Simulation summary

Task: estimate the HSE06 result for an interstitial of Ti within the atomic layer of free-standing single-layer InSe (remark: the same atoms are lower as another defect; such sites, shapes and spins missed their lab check).
Answer: total spin magnetization for charge state 0 2 Bohr magnetons, minimum Ti–Se distance for defect charge 0 2.49 Å, Ti Bader charge, charge state 0 1.33 e, total spin magnetization for charge state -1 1 Bohr magnetons, minimum Ti–Se distance for defect charge -1 2.43 Å and Ti Bader charge, charge state -1 1.42 e

Task: estimate the HSE06 result for an O vacancy in the near-interface region of amorphous Al2O3 on (001)-oriented bixbyite In2O3 (7.3 Å into the bixbyite In2O3 from interface 1, at a site bonded to 4 In) (remark: one site in one model).
Answer: M_tot (spin) for charge state 0 0.00 Bohr magnetons and shortest distance between In atoms on opposite sides of the vacancy, charge state 0 3.35 Å

Q: What does HSE06 give for substitutional Ga on the N site (Ga_N) in freestanding monolayer h-BN (remark: such sites, shapes and spins missed their lab check)?
A: The total spin magnetization for charge state +1 is 1 Bohr magnetons, the minimum Ga–B distance for defect charge +1 is 2.31 Å, the Ga Bader charge, charge state +1 is 0.50 e, the total spin magnetization for charge state 0 is 0.0 Bohr magnetons, the minimum Ga–B distance for defect charge 0 is 2.13 Å and the Ga Bader charge, charge state 0 is 0.31 e.

Task: estimate the HSE06 result for a V_O–F complex near the Si(001)/HfO2 interface (0.3 Å into the amorphous HfO2 from interface 1, the upper (001) face of Si against HfO2) (remark: one site in one model).
Answer: M_tot (spin) for charge state +1 0.00 Bohr magnetons, shortest interatomic distance from the F atom to a bonded neighbour, Si, charge state +1 1.665 Å and IAO charge on the fluorine atom (q = +1) -0.53 e

Q: What does HSE06 give for interstitial C inside the layer in free-standing monolayer 1T-HfS2 (remark: the same atoms are lower as another defect; such sites, shapes and spins missed their lab check)?
A: The total spin magnetization for charge state 0 is 0.0 Bohr magnetons, the minimum C–S distance for defect charge 0 is 1.81 Å, the C Bader charge, charge state 0 is -1.07 e, the total spin magnetization for charge state -1 is 1 Bohr magnetons, the minimum C–S distance for defect charge -1 is 1.75 Å and the C Bader charge, charge state -1 is -1.07 e.

Q: What does HSE06 give for a Ge vacancy near the interface of coherently strained Si0.5Ge0.5 on a Si(001) substrate (distance into Si0.5Ge0.5 from interface 1: 3.5 Å, first coordination shell of 2 Ge and 2 Si) (remark: one site in one model)?
A: The M_tot (spin) for charge state 0 is 0.00 Bohr magnetons and the shortest distance between Si atoms on opposite sides of the vacancy, charge state 0 is 2.88 Å.

Task: estimate the HSE06 result for tellurium atom replacing molybdenum in a free-standing 2H-MoTe2 monolayer (remark: the spin is unsure; may be a broken-symmetry spin state; such sites, shapes and spins missed their lab check).
Answer: total spin magnetization for charge state +2 0.0 Bohr magnetons

Q: What does r2SCAN+rVV10 give for one Ne atom on free-standing graphene with a ten-atom hole (two fused rings) whose 8 rim atoms each carry one H (physisorbed)?
A: The M_tot (spin) is 0.00 Bohr magnetons.